{"formula": "Ta2Fe3Ga", "sg": "#194", "xc": "DFT (PBEsol)", "density of states within about 0.4 eV of the Fermi level [states/eV per atom]": 0.894, "spin polarisation near the Fermi level [%]": 5.03, "shear modulus (Hill average) [GPa]": 114.7, "Young's modulus (Hill average) [GPa]": 295.4, "elastic constant C11 [GPa]": 424.8, "elastic constant C12 [GPa]": 143.3}
{"formula": "W3RhB3", "sg": "Cmcm", "xc": "r2SCAN+SOC", "density of states within about 0.4 eV of the Fermi level [states/eV per atom]": 0.380}
{"formula": "Zr4MoIn3", "sg": "#123", "case": "tantalum substituting for zirconium (13-fold site), 1 out of 16", "xc": "WC", "density of states within about 0.4 eV of the Fermi level [states/eV per atom]": 0.657}
{"formula": "Nb2WReSe8", "sg": "#25", "case": "neutral rhenium on the niobium site (site 2 of 2), 24-atom supercell", "xc": "HSE06 hybrid DFT", "density of states within about 0.4 eV of the Fermi level [states/eV per atom]": 0.173, "spin polarisation near the Fermi level [%]": 22.67, "net spin moment of the cell [μB]": 1.482, "largest spin moment on one atom [μB]": 0.433}
{"formula": "Pd3CuSe6", "sg": "#146", "case": "iron substituting for palladium (site 1 of 3), 1 out of 12", "xc": "optB86b-vdW", "density of states within about 0.4 eV of the Fermi level [states/eV per atom]": 0.503}
{"formula": "Au3Ag3Al2", "sg": "#189", "case": "mercury substituting for gold, 1 out of 9", "xc": "DFT-LDA", "density of states within about 0.4 eV of the Fermi level [states/eV per atom]": 0.231}
{"formula": "B2 IrAl", "sg": "Pm-3m", "case": "Sn substituting for Ir, 1 in 16", "xc": "DFT-LDA", "density of states within about 0.4 eV of the Fermi level [states/eV per atom]": 0.387}
{"formula": "MgRuCoSi", "sg": "F-43m", "case": "neutral Ru-on-Co antisite, 32-atom cell", "xc": "DFT (PBEsol)", "density of states within about 0.4 eV of the Fermi level [states/eV per atom]": 0.692}
{"formula": "WMoGe2Si2", "sg": "#38", "case": "zirconium substituting for tungsten, 1 out of 6", "xc": "HSE06 hybrid DFT", "density of states within about 0.4 eV of the Fermi level [states/eV per atom]": 0.183}
{"formula": "La6Ir2CoAu", "sg": "#146", "case": "platinum substituting for iridium (next to 1 Co and 6 La), 1 out of 6", "xc": "DFT (PBEsol)", "density of states within about 0.4 eV of the Fermi level [states/eV per atom]": 0.834}
{"formula": "Ba2SrPt7B2", "sg": "#12", "case": "neutral boron self-interstitial, 36-atom supercell", "xc": "r2SCAN+rVV10", "density of states within about 0.4 eV of the Fermi level [states/eV per atom]": 0.272}
{"formula": "CuGeAsS", "sg": "#160", "case": "silicon substituting for germanium, 1 out of 13", "xc": "r2SCAN+SOC", "density of states within about 0.4 eV of the Fermi level [states/eV per atom]": 0.091}
{"formula": "USbTe", "sg": "P4/nmm", "case": "neutral U vacancy, 24-atom cell", "xc": "r2SCAN meta-GGA", "density of states within about 0.4 eV of the Fermi level [states/eV per atom]": 0.864, "spin polarisation near the Fermi level [%]": 72.57, "largest spin moment on one atom [μB]": 2.460}
{"formula": "Ni5Si", "sg": "#189", "case": "silver substituting for nickel (next to 9 Ni and 3 Si), 1 out of 30", "xc": "HSE06 hybrid DFT", "density of states within about 0.4 eV of the Fermi level [states/eV per atom]": 0.682}
{"formula": "Ca2Pt6Si3", "sg": "#157", "case": "neutral platinum vacancy (10-fold site), 33-atom supercell", "xc": "r2SCAN+SOC", "density of states within about 0.4 eV of the Fermi level [states/eV per atom]": 0.380}
{"formula": "ZrNi2P2", "sg": "#139", "case": "scandium substituting for zirconium, 1 out of 5", "xc": "r2SCAN meta-GGA", "density of states within about 0.4 eV of the Fermi level [states/eV per atom]": 0.321}
{"formula": "Ti5Si2Bi", "sg": "#69", "xc": "DFT (PBEsol)", "density of states within about 0.4 eV of the Fermi level [states/eV per atom]": 1.017}
{"formula": "CrSn4Se8", "sg": "#166", "xc": "r2SCAN meta-GGA", "density of states within about 0.4 eV of the Fermi level [states/eV per atom]": 0.271, "spin polarisation near the Fermi level [%]": 22.41, "largest spin moment on one atom [μB]": 3.302}
{"formula": "ZrNi8Zn3", "sg": "P3m1", "case": "neutral Zr-on-Ni antisite (site 2 of 4), 36-atom cell", "xc": "DFT-LDA", "density of states within about 0.4 eV of the Fermi level [states/eV per atom]": 0.871}
{"formula": "In3PSb2", "sg": "#164", "xc": "optB86b-vdW", "density of states within about 0.4 eV of the Fermi level [states/eV per atom]": 0.495}
{"formula": "Y4SiSbTe2", "sg": "#10", "case": "neutral silicon self-interstitial, 32-atom supercell", "xc": "r2SCAN+rVV10+SOC", "density of states within about 0.4 eV of the Fermi level [states/eV per atom]": 0.318}
{"formula": "Sc3AgZn8", "sg": "#156", "xc": "DFT (PBEsol)", "density of states within about 0.4 eV of the Fermi level [states/eV per atom]": 0.587}
{"formula": "ScHf6N8", "sg": "#225", "case": "neutral boron in an interstitial position, 60-atom supercell", "xc": "OFR2", "remark": "doubtful", "density of states within about 0.4 eV of the Fermi level [states/eV per atom]": 0.179}
{"formula": "HfRh6Sb", "sg": "#123", "xc": "r2SCAN meta-GGA", "density of states within about 0.4 eV of the Fermi level [states/eV per atom]": 0.676}
{"formula": "NbWS3Te", "sg": "#25", "case": "aluminum substituting for tungsten (10-fold site), 1 out of 4", "xc": "HSEsol+SOC", "density of states within about 0.4 eV of the Fermi level [states/eV per atom]": 0.266}
{"formula": "layered perovskite Sr2RuO4", "sg": "I4/mmm", "case": "P substituting for O (next to 1 Ru), 1 in 20", "xc": "r2SCAN+rVV10", "density of states within about 0.4 eV of the Fermi level [states/eV per atom]": 0.569}
{"formula": "Zr2Ta2MoC5", "sg": "#12", "case": "neutral molybdenum on the tantalum site, 30-atom supercell", "xc": "r2SCAN+SOC", "density of states within about 0.4 eV of the Fermi level [states/eV per atom]": 0.268}
{"formula": "Pt2Sn3", "sg": "#194", "case": "ruthenium substituting for tin (10-fold site), 5.56% Ru-doped", "xc": "WC", "density of states within about 0.4 eV of the Fermi level [states/eV per atom]": 0.440}
{"formula": "Hf4ZrTiN6", "sg": "#143", "case": "neutral hafnium vacancy (site 1 of 2), 36-atom supercell", "xc": "HSE06 hybrid DFT", "density of states within about 0.4 eV of the Fermi level [states/eV per atom]": 0.206}
{"formula": "Ti2ZrMoC4", "sg": "R3m", "case": "neutral Mo-on-Zr antisite, 32-atom cell", "xc": "v2-sregTM", "density of states within about 0.4 eV of the Fermi level [states/eV per atom]": 0.315}
{"formula": "TaCu4Zn5", "sg": "#123", "xc": "r2SCAN meta-GGA", "density of states within about 0.4 eV of the Fermi level [states/eV per atom]": 0.284}
{"formula": "TiMn2Ge", "sg": "Fm-3m", "case": "Mg substituting for Ti, 1 in 8", "xc": "r2SCAN meta-GGA", "remark": "doubtful", "density of states within about 0.4 eV of the Fermi level [states/eV per atom]": 0.518, "spin polarisation near the Fermi level [%]": -14.04, "net spin moment of the cell [μB]": 41.64, "largest spin moment on one atom [μB]": 3.375}